Computed values

Calculations on a (11-20) slab of rhombohedral AgAl4Co2 [#160] (thickness t = 5.6 Å) with PBEsol yield a magnetic moment per atom of 0.3 μ_B/atom.
Calculations on a (100) slab of monoclinic Cr4Fe [#12] (thickness t = 11.5 Å) with PBEsol yield a magnetic moment per atom of 0.5 μ_B/atom.
Calculations on orthorhombic Co6NiPd [#25] with r2SCAN yield a magnetic moment per atom of 1.5 μ_B/atom.
Calculations on cubic ErInPd2 [#225] with HSE06 yield a magnetic moment per atom of 0.8 μ_B/atom.
With PBEsol, we obtain for monoclinic Al3Co8In3Mn2 [#6] a magnetic moment per atom of 0.6 μ_B/atom.
Calculations on a (10-10) slab of hexagonal Al5Mn [#189] (thickness t = 4.0 Å) with LDA yield a magnetic moment per atom of 0.3 μ_B/atom.
With r2SCAN, we obtain for trigonal Fe3Ga2Nb [#164] a magnetic moment per atom of 1.0 μ_B/atom.
Calculations on the (110) surface of ScTiCo2 [P4/mmm] (6.3 Å film) with rMS-RPBEl (remark: doubtful) yield a magnetic moment per atom of 0.2 μ_B/atom.